formula  space group  case  functional  result  experimental value
CaFeIn3Ge  Cmcm  -  DFT (PBE)  formation energy -0.06 eV per atom  -
InGa3TeSe3  P3m1  -  r2SCAN+D3(BJ)-ATM  bulk modulus 27 GPa  -
PtCuTe2  P4/mmm  -  r2SCAN meta-GGA  density of states within about 0.2 eV of the Fermi level 0.526 states/eV per atom; mean Fermi velocity 9.044 10⁵ m/s  -
aluminum antimonide  -  -  HSE06@PBE  theoretical band gap 1.75 eV  band gap = 1.58 eV (zincblende, 300 K)
3C-SiC  F-43m  +0.5% biaxial strain in the (001) plane  PET-OMat-S (machine-learned potential)  energy relative to the unstrained cell 0.679 meV/atom; mean in-plane stress, positive in tension 2.073 GPa  -
Ni3Zn5O8  P3m1  -  r2SCAN meta-GGA  magnetic moment 0.38 μB per atom  -
GdGaO3  Pnma  -  PBE+U  volume 11.7 Å³ per atom  -
Li2MgTl  Fm-3m  -  DFT (PBE)  theoretical band gap 0.00 eV  -